## chd adsorbed on Ru(10-11), chd: 1,3-cyclohexadiene
r2SCAN+rVV10//rev-vdW-DF2 results
remark: the same calculation in rev-vdW-DF2 missed its lab check; some starts fell apart, so it may be short-lived
adsorption energy E_ads (negative = bound): -3.18 eV
formation energy w.r.t. CH4(g) + H2(g): 4.22 eV

## HF adsorbed on hydroxylated bixbyite Y2O3(111), with 3.1 bridging OH per nm², coverage 0.52 per nm², intact
RPBE-D3//r2SCAN+rVV10 results
remark: not checked against measurements; at best metastable, as a reacted form is lower in r2SCAN+rVV10; a bond of the surface opens
adsorption energy (negative if bound): -0.51 eV

## Al(CH2CHCH2)Cl2 on Al/Co-terminated CoAl(110)
rev-vdW-DF2 results
remark: this method missed its lab check; some starts fell apart, so it may be short-lived
adsorption energy E_ads (negative = bound): -2.99 eV
formation energy taking Al(s), CH4(g), HCl(g) and H2(g) as the reference states: -1.74 eV

## H2O adsorbed on Si(100)-(2×1), with one Br on each dimer atom, coverage 0.85 per nm², intact
RPBE-D3//r2SCAN+rVV10 results
remark: not checked against measurements
adsorption energy (negative if bound): -0.13 eV